formula  space group  functional  result
La3PdC  C2/m, no. 12  r²SCAN  permittivity at 633 nm (ε1) 0.28; permittivity at 633 nm (ε2) 17
Fe5Sb(PO4)6  P1  r2SCAN+U  energy above hull 23 meV/atom; density 3.64 g/cm³; formation energy with spin-orbit coupling -2.161 eV/atom
Cu2WO4  P-1, no. 2  r²SCAN  shear modulus 25.1 GPa; Young's modulus 66.1 GPa; Poisson ratio 0.32; density 7.10 g/cm³; hydrostatic bulk modulus 44.1 GPa; universal anisotropy index 2.7
LiNbBr6  R-3, no. 148  r2SCAN + SOC  valence spin splitting 0.00 meV; valence spin splitting coefficient α 0.00 eV Å; conduction spin splitting 0.00 meV; conduction spin splitting coefficient α 0.00 eV Å
1T''-NbTe2  -  r2SCAN+rVV10  plasma frequency 2.08 eV; rms Fermi velocity 3.54 ×10⁵ m/s; resistivity times mean free path 42.9 ×10⁻¹⁶ Ω m²; lowest plasma frequency 1.20 eV; highest plasma frequency 3.02 eV; resistivity times mean free path along best axis 21.9 ×10⁻¹⁶ Ω m²
Ir5Ga2Si  Pbam, no. 55  r²SCAN  states at the Fermi level per eV per atom of its element (Ir 5d) 0.40; states at the Fermi level per eV per atom of its element (Ga 4s) 0.013; states at the Fermi level per eV per atom of its element (Ga 4p) 0.049; states at the Fermi level per eV per atom of its element (Si 3p) 0.067
GdScO3  R-3c, no. 167  HSE06  calculated least direct gap 5.47 eV
Na2USiO6  I4_1/acd, no. 142  r²SCAN  mean Bader charge (Na) 0.90 e; mean Bader charge (U) 3.04 e; mean Bader charge (Si) 3.31 e; mean Bader charge (O) -1.36 e
Mg3Ti4(PO4)6  P-1, no. 2  HSE06  calculated least direct gap 2.84 eV
Ba5In2Bi  I4/mcm, no. 140  r²SCAN  site moments (In) 0.08 μB
Zr5TiZn4  P4/mmm, no. 123  r²SCAN  bulk modulus 108 GPa
ZnCoP2O7  P2_1/c, no. 14  r2SCAN+U shifted to the HSE06 gap  refractive index at 589 nm (perpendicular to the ab plane) 1.70; refractive index at 589 nm (along a) 1.72; refractive index at 589 nm (along b) 1.73